Computed values

Crystal; Case; Method; Remark; Result
aqueous cleavage of the Al-O bond of Al(OH)2(H2O)-OSi(OH)3 (a cluster model of a silicate of Al) by acetic acid; pathway with the entering group first bound to the metal, at 1 M etchant with 3 more explicit waters; r²SCAN-D4/SMD//B3LYP-D4; "this method missed its lab check; the change with temperature is unreliable; the metal has fewer neighbors than in many solids, so may react far more easily than its film; the metal may hold too few waters; ωB97M-V's barriers on metals are below measured ones; forms with a further bridge, which can be much lower, were left out"; log10 of the Eyring rate constant per bond (s⁻¹) at 80 °C and 1 M etchant 7.0
In–Sb hydrolysis (cluster: InCl2(H2O)-SbH2, model for: InSb, reagent and solvent: water); hydrolytic cleavage in neat water with 3 additional explicit waters; LC-ωPBE-D3(BJ)/SMD//B3LYP-D4; "this method missed its lab check; the change with temperature is unreliable; the metal has fewer neighbors than in many solids, so may react far more easily than its film; the metal may hold too few waters; ωB97M-V's barriers on metals are below measured ones"; "log10(k_Eyring/s⁻¹) per bond at 80 °C in pure water -3.5; log10(k_Eyring/s⁻¹) per bond at 160 °C in pure water -2.1"
aqueous oxidation of the Si-Si bond of Si(SiH3)(CH3)(OH)-SiH3 (a cluster model of silicon with carbon) by HO2⁻; stepwise oxidative pathway, 1 M etchant, 3 added explicit waters; LC-ωPBE-D3(BJ)/SMD//B3LYP-D4; "this method missed its lab check; the change with temperature is unreliable"; log10 of the Eyring rate constant per bond (s⁻¹) at 80 °C and 1 M etchant 4.2
aqueous cleavage of the Sn-O bond of Sn(CH3)(OH)2-OSn(OH)2CH3 (a cluster model of a tin-oxo resist) by HO2⁻ (keeping its O-O bond); pathway with the entering group first bound to the metal, at 1 M etchant with 3 more explicit waters; PBE0-D3(BJ)/SMD//B3LYP-D4; "this method missed its lab check; the change with temperature is unreliable; rough, as its top isn't a saddle; the metal has fewer neighbors than in many solids, so may react far more easily than its film; the metal may hold too few waters; ωB97M-V's barriers on metals are below measured ones; forms with a further bridge, which can be much lower, were left out"; log10 of the Eyring rate constant per bond (s⁻¹) at 80 °C and 1 M etchant 8.3
the aqueous cleavage of the Sn-O bond of Sn(OH)3-OIn(OH)2(H2O) (a cluster model of an oxide of In, Ga, Zn or Sn, such as IGZO or ITO) by H3PO4; 3 further explicit waters, etchant at 1 mol/L, a path on which the metal first binds the new group; ωB97M-V/C-PCM//B3LYP-D4; "this method missed its lab check; the change with temperature is unreliable; the metal has fewer neighbors than in many solids, so may react far more easily than its film; the metal may hold too few waters; ωB97M-V's barriers on metals are below measured ones; forms with a further bridge, which can be much lower, were left out"; "log10 of the Eyring rate constant per bond (s⁻¹) at 80 °C and 1 M etchant 2.9; log10 of the Eyring rate constant per bond (s⁻¹) at 160 °C and 1 M etchant 4.7"
aqueous cleavage of the Ga-O bond of Ga(OH)2(H2O)-OSn(OH)3 (a cluster model of an oxide of In, Ga, Zn or Sn, such as IGZO or ITO) by HF2⁻; pathway with the entering group first bound to the metal, at 1 M etchant with 3 more explicit waters; r²SCAN-D4/SMD//B3LYP-D4; "this method missed its lab check; the change with temperature is unreliable; the metal has fewer neighbors than in many solids, so may react far more easily than its film; the metal may hold too few waters; ωB97M-V's barriers on metals are below measured ones; forms with a further bridge, which can be much lower, were left out"; log10 of the Eyring rate constant per bond (s⁻¹) at 80 °C and 1 M etchant 10.2
the aqueous cleavage of the Si-N bond of Si(OH)3-N(SiH3)2 (a cluster model of silicon nitride) by water (helped by ethylenediamine); 3 further explicit waters, etchant at 1 mol/L, associative path; LC-ωPBE-D3(BJ)/SMD//B3LYP-D4; "this method missed its lab check; the change with temperature is unreliable; ωB97M-V's Si-N barriers are far below those from measured etch rates"; log10 of the Eyring rate constant per bond (s⁻¹) at 80 °C and 1 M etchant 2.2
rupture of the Si–N bond of Si(NHSiH3)2F-NHSiH3 (a molecular model of silicon nitride) by the OH⁻ anion together with the N(CH3)4⁺ cation in water; 3 extra explicit H2O, [preassociated etchant] = 1 M, associative mechanism; r²SCAN-D4/SMD//B3LYP-D4; "this method missed its lab check; the change with temperature is unreliable; ωB97M-V's Si-N barriers are far below those from measured etch rates"; log10 of the pseudo-first-order Eyring rate constant per bond in s⁻¹ at 80 °C and 1 mol/L preassociated etchant 6.6